DFT results

When rhombohedral AgFeAsCl in R3m is calculated with MACE-MPA-0 (machine-learned potential) (remark: not the ground state; doubtful: it relaxed to a cell whose proportions differ from the given one's by over 8%), the cell volume per atom is 19.6 Å³/atom.